Relaxed structures from a DFT study of antisite disorder in CoAl (Pm-3m); long-range order parameter 0.91, where 1 is ordered and 0 random, begun with parallel moments

They can include metastable forms, forms that only their symmetry keeps from distorting, and reference structures, such as a clean host or a free molecule. Many lattices were held, and may come from another functional. Learned potentials proposed many of the starting structures, and made any amorphous part.

A periodic cell (106 Al and 106 Co atoms, net moment 2.9 μB), relaxed in PBEsol with the lattice free:
212
Lattice="0.0036 -11.3488 5.6663 2.8374 -5.6692 -11.3205 14.1331 2.8265 2.8208" pbc="T T T"
Al 4.304 -7.017 -9.851
Co 2.745 -8.527 -8.571
Co 5.671 -8.516 -8.489
Co 8.509 -5.676 -8.497
Co 11.311 -5.674 -8.501
Co 2.838 -5.64 -8.474
Co 5.66 -5.639 -8.403
Al 12.655 -4.199 -7.16
Al 4.249 -12.785 -7.057
Al 4.244 -9.928 -7.07
Al 7.089 -9.929 -7.069
Al 9.923 -9.927 -7.071
Al 4.172 -7.171 -7.137
Al 7.155 -7.162 -7.126
Al 9.947 -7.093 -7.101
Co 12.732 -7.099 -7.116
Al 9.904 -4.259 -7.077
Al 4.186 -4.173 -7.119
Al 7.149 -4.187 -7.132
Al 15.536 -4.047 -7.082
Co 5.667 -11.361 -5.659
Co 11.325 -11.352 -5.666
Co 8.496 -11.343 -5.663
Co 2.821 -8.522 -5.654
Co 5.66 -8.484 -5.667
Co 8.509 -8.521 -5.657
Co 11.327 -8.513 -5.667
Al 5.66 -5.675 -5.668
Co 8.454 -5.682 -5.668
Co 11.371 -5.678 -5.672
Al 14.087 -5.713 -5.73
Co 5.667 -2.858 -5.671
Co 2.821 -2.831 -5.651
Co 8.502 -2.825 -5.666
Co 11.3 -2.826 -5.668
Co 2.83 -14.183 -5.647
Co 5.671 -14.191 -5.644
Co 2.846 -11.361 -5.637
Co 14.118 -8.518 -5.636
Co 16.954 -8.528 -5.643
Co 2.885 -5.662 -5.64
Co 14.102 -2.849 -5.649
Al 7.089 -12.77 -4.252
Al 9.909 -12.755 -4.262
Al 12.722 -12.762 -4.259
Al 7.082 -9.935 -4.253
Al 9.912 -7.099 -4.262
Al 9.908 -4.268 -4.265
Al 1.403 -4.248 -4.254
Al 15.535 -1.423 -4.278
Al 4.224 -15.59 -4.24
Al 7.087 -15.6 -4.244
Al 4.254 -12.772 -4.239
Al 12.725 -9.952 -4.239
Al 4.25 -9.936 -4.247
Al 9.912 -9.935 -4.25
Al 15.544 -9.95 -4.245
Al 4.19 -7.17 -4.195
Al 7.14 -7.16 -4.198
Al 12.666 -7.166 -4.2
Al 15.594 -7.157 -4.194
Al 4.208 -4.176 -4.186
Al 7.14 -4.185 -4.2
Al 12.659 -4.193 -4.188
Al 15.582 -4.207 -4.202
Al 9.9 -1.41 -4.228
Al 12.708 -1.411 -4.245
Co 8.517 -14.163 -2.853
Co 11.295 -14.159 -2.853
Co 2.836 -5.689 -2.853
Co 5.682 -5.664 -2.894
Co 14.13 -5.687 -2.88
Co 2.81 -14.169 -2.842
Co 5.671 -14.174 -2.832
Co 14.122 -14.153 -2.849
Co 2.831 -11.358 -2.833
Co 5.686 -11.365 -2.846
Co 11.311 -11.356 -2.831
Co 14.137 -11.367 -2.826
Co 8.494 -11.349 -2.836
Co 2.817 -8.532 -2.764
Co 5.673 -8.522 -2.829
Co 8.51 -8.534 -2.811
Co 11.296 -8.536 -2.81
Co 14.136 -8.532 -2.822
Co 8.518 -5.702 -2.848
Co 11.304 -5.686 -2.831
Co 2.817 -2.813 -2.812
Co 5.68 -2.816 -2.767
Co 8.527 -2.826 -2.823
Co 11.269 -2.817 -2.809
Co 14.118 -2.83 -2.826
Al 1.347 -9.999 -1.463
Al 4.31 -9.997 -1.469
Al 1.351 -7.045 -1.472
Al 4.329 -7.03 -1.46
Al 1.465 -4.295 -1.452
Al 7.141 -4.324 -1.465
Al 1.449 -1.357 -1.454
Al 4.199 -1.358 -1.459
Al 7.218 -1.346 -1.453
Al 4.246 -12.765 -1.408
Al 7.085 -12.763 -1.414
Al 9.906 -12.762 -1.414
Al 12.749 -12.764 -1.413
Co 15.549 -12.76 -1.416
Al 15.543 -9.968 -1.424
Al 7.089 -9.931 -1.406
Al 9.904 -9.947 -1.406
Al 12.717 -9.946 -1.416
Al 7.083 -7.103 -1.404
Al 9.907 -7.102 -1.383
Al 12.723 -7.1 -1.418
Al 15.545 -7.104 -1.417
Al 4.222 -4.286 -1.432
Al 12.714 -4.269 -1.421
Al 15.537 -4.274 -1.432
Al 9.895 -4.246 -1.415
Co 9.89 -1.404 -1.399
Al 12.676 -1.412 -1.426
Co 5.675 -11.354 0.002
Co 8.494 -11.352 0.001
Co 11.309 -11.358 0
Co 14.139 -11.358 -0.01
Co 2.833 -11.312 0.004
Al 2.838 -8.511 -0.01
Co 5.635 -8.522 0.001
Co 8.509 -8.513 0.004
Co 11.308 -8.518 -0.001
Co 14.116 -8.537 -0.021
Co 2.838 -5.723 0.001
Co 8.505 -5.702 0
Co 11.305 -5.692 -0.006
Co 14.124 -5.69 -0.004
Co 5.684 -5.636 0.021
Co 8.461 -2.851 -0.003
Co 11.277 -2.855 -0.031
Co 2.83 -2.813 0.016
Co 14.121 -2.833 -0.037
Co 2.828 0.024 -0.01
Co 5.668 -0.045 -0.003
Co 8.508 0.018 0.011
Co 11.286 -0.005 -0.02
Co 14.125 -0.006 0.03
Al 5.754 -2.764 0.056
Al 12.649 -1.489 1.34
Al 12.645 1.469 1.349
Al 1.407 -12.769 1.414
Al 4.259 -12.767 1.411
Al 7.085 -12.766 1.416
Al 7.091 -9.927 1.411
Al 9.911 -9.897 1.408
Al 12.716 -9.946 1.412
Al 15.548 -9.942 1.413
Al 7.121 -7.106 1.414
Co 9.905 -7.105 1.411
Al 12.678 -7.105 1.413
Al 9.902 -4.306 1.402
Al 12.713 -4.278 1.407
Co 7.12 -1.415 1.429
Al 9.87 -1.423 1.402
Al 7.065 1.39 1.4
Al 9.892 1.42 1.408
Al 1.35 -9.98 1.463
Al 4.319 -9.982 1.468
Al 1.351 -7.055 1.469
Al 4.322 -7.045 1.471
Al 1.466 -4.312 1.466
Al 4.202 -4.306 1.462
Al 7.163 -4.319 1.481
Al 4.197 -1.343 1.475
Co 5.69 -11.363 2.847
Co 11.294 -11.355 2.834
Co 14.136 -11.359 2.822
Co 2.832 -11.322 2.806
Co 8.526 -11.324 2.805
Co 2.837 -8.515 2.791
Co 5.676 -8.513 2.836
Co 8.5 -8.512 2.822
Co 11.304 -8.516 2.823
Co 14.124 -8.533 2.823
Co 8.519 -5.711 2.846
Co 11.289 -5.696 2.818
Co 14.164 -5.704 2.819
Co 5.689 -2.852 2.769
Co 11.285 -2.872 2.799
Co 8.51 -2.834 2.832
Co 14.142 -2.832 2.805
Co 2.827 -5.707 2.869
Co 5.682 -5.673 2.857
Co 11.353 -0.003 2.858
Al 14.084 -0.006 2.853
Al 9.898 -9.954 4.241
Al 1.422 -9.911 4.247
Al 7.086 -9.925 4.249
Al 12.715 -9.944 4.235
Al 7.081 -7.099 4.247
Al 9.899 -7.108 4.214
Al 12.71 -7.102 4.234
Al 12.707 -4.3 4.229
Al 9.901 -4.245 4.247
Al 12.67 -1.599 4.226
Al 4.259 -9.923 4.255
Al 4.249 -7.11 4.258
Co 0.016 -11.342 5.649
Co 11.288 -8.5 5.637
Co 5.666 -8.506 5.661
Co 8.484 -8.51 5.656
Co 14.113 -8.523 5.664
Co 11.302 -5.697 5.655
Co 14.122 -5.691 5.661
Al 12.715 -7.093 7.102

A periodic cell (106 Al and 106 Co atoms, net moment 14.1 μB), relaxed in PBEsol with the lattice free:
212
Lattice="-2.8345 5.6806 -11.3429 2.8297 -11.3508 -5.665 -14.1641 -2.8405 -0.0022" pbc="T T T"
Al -12.737 -7.081 -15.589
Al -9.92 -7.085 -15.59
Al -7.096 -7.117 -15.597
Al -4.248 -7.098 -15.592
Al -7.103 -4.25 -15.588
Al -4.315 -4.312 -15.65
Al -1.36 -4.304 -15.646
Co -11.331 -8.503 -14.173
Co -8.513 -8.496 -14.179
Co -14.199 -5.672 -14.174
Co -11.327 -5.666 -14.17
Co -8.495 -5.669 -14.175
Co -5.7 -5.662 -14.196
Co 0.025 -5.664 -14.19
Co -2.837 -5.633 -14.182
Co -14.147 -2.821 -14.174
Co -11.36 -2.85 -14.156
Co -8.513 -2.84 -14.162
Co -5.622 -2.846 -14.157
Al -2.847 -2.835 -14.166
Al -12.734 -9.968 -12.761
Al -9.888 -9.924 -12.765
Al -12.739 -7.094 -12.767
Al -9.913 -7.095 -12.759
Al -7.088 -7.136 -12.763
Al -4.316 -7.039 -12.815
Al -1.364 -7.037 -12.817
Al -9.916 -4.257 -12.759
Al -12.751 -4.22 -12.75
Al -15.548 -1.411 -12.77
Al -9.949 -1.418 -12.758
Al -7.102 -1.409 -12.753
Al -7.089 1.435 -12.761
Al -4.248 1.429 -12.764
Al -7.094 -4.252 -12.728
Al -4.322 -4.326 -12.695
Al -1.366 -4.319 -12.703
Co -12.734 -1.408 -12.739
Al -4.323 -1.353 -12.694
Al -1.353 -1.347 -12.709
Co -8.496 -8.533 -11.357
Co -5.651 -8.529 -11.353
Al -2.828 -8.539 -11.363
Co -14.168 -5.701 -11.358
Co -11.323 -5.695 -11.358
Co -8.469 -5.703 -11.357
Co -2.857 -2.849 -11.409
Co -14.184 0.038 -11.378
Co -11.308 0.055 -11.374
Co -5.669 2.847 -11.351
Co -2.857 2.867 -11.369
Co -11.339 -8.519 -11.342
Co -0.033 -8.516 -11.344
Co -5.716 -5.685 -11.318
Co -2.841 -5.722 -11.333
Co 0.026 -5.689 -11.326
Co -14.161 -2.808 -11.278
Co -11.326 -2.844 -11.294
Co -8.491 -2.835 -11.342
Co -5.687 -2.84 -11.327
Co -8.484 0.047 -11.349
Co -5.69 0.031 -11.324
Co -2.84 0.017 -11.348
Co -14.165 2.844 -11.34
Co -11.328 2.829 -11.329
Co -8.513 2.832 -11.33
Al -12.745 -1.301 -10.076
Al -12.757 -4.347 -9.997
Al -9.809 -4.329 -9.995
Al -1.474 -1.489 -10.001
Al -9.861 -1.305 -10.02
Al -1.495 1.514 -9.988
Al -4.307 -9.981 -9.852
Al -12.744 -9.941 -9.914
Al -9.921 -9.937 -9.923
Al -7.086 -9.921 -9.945
Al -12.742 -7.101 -9.912
Al -9.918 -7.114 -9.931
Al -7.094 -7.083 -9.922
Al -4.322 -7.047 -9.875
Al -1.358 -7.049 -9.871
Al -4.294 -4.259 -9.929
Al -1.423 -4.262 -9.925
Co -7.099 -4.25 -9.912
Al -7.085 -1.455 -9.922
Al -4.254 -1.409 -9.924
Al -15.568 1.431 -9.93
Al -12.726 1.43 -9.917
Al -7.107 1.433 -9.922
Al -4.264 1.428 -9.925
Al -4.26 4.253 -9.923
Co -9.935 1.418 -9.832
Co -11.334 -11.361 -8.498
Co -8.497 -11.353 -8.495
Co -5.688 -11.366 -8.478
Co -11.332 -8.527 -8.502
Co -8.518 -8.542 -8.521
Co -5.679 -8.526 -8.499
Co -2.819 -8.53 -8.547
Co 0.009 -8.522 -8.503
Co -8.5 -5.69 -8.513
Co -5.704 -5.658 -8.457
Co -2.832 -5.672 -8.511
Co 0.018 -5.673 -8.484
Co -11.319 -5.647 -8.507
Al -14.258 -2.768 -8.468
Al -11.278 -2.806 -8.52
Co -8.597 -2.815 -8.538
Co -5.658 -2.829 -8.524
Co -2.82 -2.831 -8.522
Co -0.014 -2.807 -8.499
Co -11.334 -0.055 -8.507
Co -14.171 -0.031 -8.513
Co -8.506 -0.02 -8.537
Co -5.676 0.003 -8.511
Co -2.763 -0.025 -8.54
Co -8.505 2.849 -8.526
Co -5.666 2.827 -8.458
Co -2.83 2.853 -8.516
Al -7.157 -4.172 -7.212
Al -4.201 -4.194 -7.153
Al -4.133 1.349 -7.165
Co -9.925 1.423 -7.202
Al -7.186 1.364 -7.155
Al -9.912 -12.77 -7.083
Al -12.745 -9.942 -7.084
Al -9.916 -9.941 -7.088
Al -7.085 -9.941 -7.075
Al -4.259 -9.935 -7.074
Al -1.416 -9.929 -7.08
Al 1.414 -9.928 -7.084
Al -7.147 -7.17 -7.143
Al -4.2 -7.155 -7.143
Al -12.741 -7.096 -7.092
Al -9.912 -7.098 -7.091
Al -1.412 -7.1 -7.082
Al -1.416 -4.265 -7.082
Al -7.073 -1.415 -7.085
Al -4.267 -1.415 -7.086
Co -1.416 1.452 -7.071
Al -12.747 -4.349 -7.001
Al -9.859 -4.33 -7.015
Al -1.484 -1.476 -7.015
Al -12.763 -1.312 -6.974
Al -9.849 -1.309 -7.016
Co -11.323 -11.354 -5.671
Co -8.501 -11.351 -5.662
Co -5.671 -11.36 -5.662
Co -2.858 -11.366 -5.682
Co -0.002 -11.358 -5.666
Co -11.305 -8.498 -5.687
Co -8.506 -8.527 -5.667
Co -5.669 -8.484 -5.664
Co -2.84 -8.517 -5.662
Co -8.431 -5.696 -5.653
Al -5.696 -5.66 -5.688
Co -2.895 -5.663 -5.684
Co 0.012 -5.67 -5.672
Co -5.679 -2.89 -5.672
Co -14.169 -2.845 -5.699
Co -11.32 -2.84 -5.703
Co -8.501 -2.831 -5.667
Co -11.301 0.037 -5.66
Co -2.823 -0.007 -5.666
Co -5.664 0.069 -5.676
Co 0 -8.513 -5.625
Co -11.325 -5.7 -5.647
Co -2.853 -2.853 -5.644
Co -0.014 -2.862 -5.644
Co -14.169 0.023 -5.647
Co -8.49 0.031 -5.649
Al -1.474 -7.03 -4.311
Al 1.48 -7.034 -4.301
Al -7.078 -1.41 -4.265
Al -4.263 -1.413 -4.264
Al -1.405 1.418 -4.288
Al -9.914 -9.939 -4.243
Al -7.082 -9.938 -4.246
Al -7.135 -7.162 -4.184
Al -4.213 -7.151 -4.187
Al -12.747 -7.099 -4.239
Al -9.907 -7.093 -4.218
Al -9.919 -4.257 -4.247
Al -1.415 -4.264 -4.242
Al -12.744 -4.25 -4.245
Al -7.148 -4.197 -4.183
Al -4.212 -4.207 -4.188
Al -12.737 -1.422 -4.247
Al -9.92 -1.418 -4.246
Al -1.409 -1.416 -4.24
Al -4.182 1.358 -4.197
Co -5.671 -5.672 -2.862
Co -11.324 -5.679 -2.83
Co -8.505 -5.678 -2.82
Co -2.841 -5.669 -2.827
Co -0.002 -5.713 -2.827
Co -14.159 -2.83 -2.829
Co -11.329 -2.832 -2.824
Co -8.519 -2.817 -2.817
Co -5.67 -2.822 -2.835
Co -2.821 -2.821 -2.821
Co -0.001 -2.83 -2.831
Co -5.667 -0.007 -2.826
Co -2.816 -0.016 -2.815
Al -9.918 -4.272 -1.423
Al -12.746 -4.249 -1.432
Al -7.072 -4.244 -1.398
Al -9.921 -1.426 -1.397
Al -7.092 -1.428 -1.413
Al -4.256 -1.423 -1.41
Al -1.413 -1.41 -1.416
Co -14.146 -2.849 -0.014

A periodic cell (106 Al and 106 Co atoms, net moment 7.1 μB), relaxed in PBEsol with the lattice free:
212
Lattice="0.0013 -5.6665 11.3301 -8.4909 8.5055 5.667 -11.3082 -8.4941 -2.831" pbc="T T T"
Al -12.707 -7.082 -1.413
Al -9.891 -7.082 -1.415
Co -11.304 -8.502 -0.009
Co -14.151 -5.672 -0.02
Co -11.308 -5.668 -0.006
Co -8.458 -5.677 -0.029
Co -8.476 -2.833 -0.017
Co -5.65 -2.828 0.017
Al -12.776 -4.297 1.35
Al -12.72 -7.09 1.407
Al -9.901 -7.099 1.407
Al -9.836 -4.31 1.354
Al -7.071 -4.253 1.355
Al -15.557 -4.231 1.419
Al -4.237 -4.235 1.404
Al -7.05 -1.415 1.415
Al -1.431 -1.412 1.408
Al -12.786 -1.349 1.362
Al -9.836 -1.346 1.356
Al -4.24 1.401 1.409
Co -4.253 -1.422 1.508
Co -11.306 -8.511 2.821
Co -8.512 -8.536 2.823
Co -11.328 -5.656 2.815
Co -8.489 -5.702 2.807
Co -5.64 -5.687 2.839
Co -14.13 -5.643 2.803
Co -16.976 -2.819 2.837
Co -14.094 -2.822 2.836
Al -11.305 -2.831 2.833
Co -5.655 -2.841 2.798
Co -2.801 -2.82 2.8
Co -14.151 0.013 2.837
Co -11.335 -0.002 2.817
Co -8.472 0.031 2.827
Co -5.645 0.04 2.795
Co -2.83 0.006 2.825
Co -8.49 2.848 2.839
Co -5.658 2.848 2.832
Co -8.546 -2.815 2.854
Co -16.951 -0.013 2.854
Al -7.072 -4.26 4.089
Co -4.251 -1.412 4.138
Al -12.754 -9.833 4.176
Al -7.126 -7.154 4.189
Al -12.723 -7.088 4.244
Al -9.906 -4.411 4.248
Al -15.563 -4.228 4.248
Al -4.19 -4.149 4.176
Al -1.435 -1.418 4.229
Al -9.897 -1.269 4.242
Al -6.955 -1.345 4.189
Al -12.731 1.434 4.247
Al -9.902 1.443 4.25
Al -7.067 1.436 4.247
Al -4.252 1.403 4.232
Al -15.551 1.454 4.247
Al -7.073 4.266 4.248
Co -9.911 -9.933 4.262
Al -9.904 -7.145 4.256
Al -12.784 -4.303 4.314
Al -18.386 -1.409 4.256
Al -15.557 -1.415 4.254
Al -12.783 -1.354 4.312
Al -12.771 4.258 4.261
Al -9.913 4.267 4.258
Al -11.257 -11.273 5.611
Co -5.692 -2.864 5.642
Co -11.266 -2.83 5.633
Al -8.491 -2.847 5.624
Co -2.812 -2.838 5.625
Co -2.856 0.008 5.615
Co -14.182 -8.491 5.657
Co -11.296 -8.523 5.673
Co -8.478 -8.518 5.667
Co -14.162 -5.673 5.688
Co -11.332 -5.681 5.683
Co -8.423 -5.653 5.681
Al -5.651 -5.652 5.662
Co -16.972 -2.816 5.666
Co -14.158 -2.828 5.674
Co -0.005 -2.839 5.691
Co -16.972 0.002 5.663
Co -14.16 0.017 5.681
Co -11.318 0.021 5.678
Co -8.464 -0.008 5.676
Co -5.633 0.028 5.695
Co -14.151 2.839 5.653
Co -11.318 2.84 5.665
Co -8.498 2.867 5.652
Co -5.658 2.857 5.654
Co -11.325 5.681 5.682
Co -8.489 5.68 5.661
Co -8.485 8.499 5.668
Al -1.475 -4.306 7.017
Al -4.197 -1.467 6.969
Al -7.113 1.48 7.031
Al -4.176 1.497 7.024
Al -12.762 -9.841 7.144
Al -9.824 -9.848 7.131
Co -15.549 -7.079 7.096
Al -12.771 -7.087 7.08
Al -9.896 -7.082 7.083
Al -7.118 -7.146 7.15
Al -15.565 -4.276 7.083
Al -9.954 -4.308 7.143
Al -12.732 -4.238 7.088
Al -18.399 -1.424 7.11
Al -15.568 -1.419 7.083
Al -12.732 -1.424 7.082
Al -9.942 -1.358 7.139
Al -7.045 -1.383 7.105
Al -15.564 1.413 7.08
Al -12.737 1.427 7.074
Al -9.899 1.43 7.083
Al -9.901 4.259 7.076
Al -7.07 4.265 7.085
Al -4.195 -7.147 7.151
Al -7.058 -4.234 7.222
Al -4.194 -4.177 7.156
Co -11.295 -11.323 8.461
Co -8.461 -11.322 8.521
Co -14.153 -8.476 8.53
Co -11.307 -8.485 8.506
Co -5.656 -8.514 8.524
Co -16.952 -5.675 8.484
Co -14.149 -5.667 8.495
Co -11.333 -5.678 8.518
Co -8.483 -5.668 8.526
Co -5.635 -5.688 8.494
Co -2.827 -5.669 8.511
Co -16.972 -2.823 8.489
Co -14.146 -2.826 8.498
Co -11.318 -2.825 8.518
Co -8.507 -2.814 8.495
Co -5.642 -2.763 8.531
Co -2.753 -2.807 8.505
Co -14.152 -0.015 8.492
Co -11.325 0.001 8.499
Co -8.453 0.025 8.518
Co -11.314 2.837 8.493
Co -8.491 2.843 8.495
Co -5.657 2.806 8.496
Co -8.488 5.675 8.482
Co -8.468 -8.505 8.558
Al -5.547 0.081 8.58
Al -18.31 -4.271 9.848
Al -12.708 -9.907 9.917
Al -9.865 -9.918 9.919
Co -7.047 -9.907 9.933
Al -15.566 -7.074 9.883
Al -12.729 -7.082 9.92
Al -9.902 -7.079 9.922
Al -7.051 -7.111 9.935
Al -15.558 -4.235 9.911
Al -12.739 -4.242 9.914
Al -9.902 -4.241 9.926
Al -7.052 -4.247 9.932
Al -4.241 -4.248 9.922
Al -15.601 -1.426 9.925
Al -12.748 -1.419 9.925
Al -9.907 -1.403 9.929
Al -12.696 1.36 9.855
Al -9.908 1.429 9.92
Al -9.894 4.253 9.903
Al -7.076 4.264 9.902
Al -4.24 -7.087 9.962
Al -1.451 -4.295 9.963
Al -7.128 -1.455 9.978
Al -4.166 -1.459 9.993
Al -7.112 1.485 9.98
Co -14.148 -8.487 11.329
Co -16.961 -5.662 11.335
Co -14.164 -5.647 11.316
Co -11.32 -5.647 11.329
Co -8.466 -5.638 11.318
Co -17.001 -2.826 11.343
Co -14.143 -2.829 11.331
Co -11.317 -2.825 11.337
Co -5.654 -2.827 11.341
Co -14.151 0.034 11.334
Co -11.319 0.003 11.334
Co -8.5 0.012 11.347
Co -5.663 0.005 11.307
Co -11.398 2.827 11.316
Co -8.501 2.849 11.342
Co -11.308 -8.493 11.373
Co -5.642 -5.667 11.354
Co -2.846 -5.689 11.359
Co -8.504 -2.835 11.36
Co -2.806 -2.849 11.357
Al -7.069 -4.232 12.748
Al -15.557 -7.079 12.753
Al -18.319 -4.292 12.81
Al -15.554 -4.234 12.751
Al -12.739 -4.227 12.751
Al -9.909 -4.236 12.76
Al -15.549 -1.417 12.792
Al -12.738 -1.412 12.751
Al -9.907 -1.407 12.758
Al -7.068 -1.402 12.758
Al -4.25 -1.41 12.758
Al -9.904 1.427 12.755
Al -7.074 1.421 12.76
Co -14.149 -2.815 14.177
Co -11.319 -2.812 14.169
Co -11.303 -0.005 14.187
Co -8.491 0.003 14.167
Co -5.658 0.013 14.175
Co -8.484 2.891 14.159
Al -9.898 1.424 15.581
Al -7.077 1.422 15.577
